DFT results

BiSbTeSe2 (space group R3m), carriers: electrons, per-atom: 0.05 by r²SCAN (remark: the doped crystal may be unstable) => T_c at 0.05 e/atom electron doping (r2SCAN) 1.2 K, T_c (anisotropic, r2SCAN, 0.05 e⁻/atom doping) 1.2 K, r2SCAN electron-phonon coupling constant λ at a doping of 0.05 electrons per atom 0.56, r2SCAN logarithmically averaged phonon energy ħω_log with 0.05 added electrons per atom 7.0 meV
SbSiTe3 (space group R-3), carriers: electrons, per-atom: 0.05 by r²SCAN => T_c at 0.05 e/atom electron doping (r2SCAN) 9.8 K, T_c (anisotropic, r2SCAN, 0.05 e⁻/atom doping) 10.1 K, r2SCAN electron-phonon coupling constant λ at a doping of 0.05 electrons per atom 1.58, r2SCAN logarithmically averaged phonon energy ħω_log with 0.05 added electrons per atom 6.1 meV